Simulation summary

- amorphous In-Zn-O with In:Zn = 1:3, Zn atom (bonded to 4 O; 3.51 Å from the defect) at an O vacancy holding one H (charge +1; as H on metal; the missing O was bonded to 1 In and 3 Zn; nearest metals Zn at 1.9 Å, In at 2.1 Å, Zn at 2.3 Å, Zn at 2.8 Å and Zn at 3.2 Å): r2SCAN meta-GGA (remark: not checked against measurements; a learned potential made the glass; without the cell's charged background, about 0.2 eV higher per unit of positive charge; with the core hole its sign may differ) initial-state Zn 1s binding energy relative to the average for zinc in the defect-free film -0.09 eV, defect-induced initial-state shift in the Zn 1s binding energy of the same atom 0.01 eV